{"compound": "(010)-oriented β-Ga₂O₃ with a hydroxylated surface, 5.8 terminal and 5.8 bridge-bonded OH per nm²", "system": "reaction OH* + EtOH → OEt* + H2O (surface group's replacement), 1.37 nm² supercell", "method": "r2SCAN+rVV10", "Bader charge of the reacting Ga atom at the transition state [e]": 2.03, "Bader charge of the reacting H atom at the transition state [e]": 0.63}
{"compound": "(111) BaF₂", "system": "reaction Ba* + NH3(g) → Ba(NH3)* at a top Ba atom (originally bonded to 7 F), 1.48 nm² supercell", "method": "rev-vdW-DF2//r2SCAN+rVV10", "remark": "not checked against measurements", "reaction energy of the ligand's uptake [eV]": -0.43}
{"compound": "monoclinic HfO₂", "system": "Ba substitutional on Hf complexed with a Ta substitutional on Hf, M_tot = 0 μ_B at q = +1, M_tot = 1 μ_B at q = 0", "method": "HSE", "remark": "one charge is never the lowest (negative U); from an extrapolated curve; such barriers missed their lab check, and real ones can be far lower", "classical capture barrier from the configuration-coordinate curves (electron capture at charge +1) [eV]": 0.01, "Marcus capture barrier (electron capture at charge +1) [eV]": 0.08}
{"compound": "the reaction Co(tmeda)Cl2(g) + 1/2 Si2H6(g) → Co(s) + CH3N(CH3)CHCHN(CH3)CH3(g) + SiCl2(g) + 5/2 H2(g)", "system": "tmeda: tetramethylethylenediamine", "method": "ωB97M-V with measured sublimation enthalpies", "remark": "this method missed its lab check", "reaction enthalpy at 298 K [eV]": 2.12}